[HISS] Ti5MnIr6 (001) surface (P2/m), 19.8 Å thick film (remark: not the ground state): work function = 4.70 eV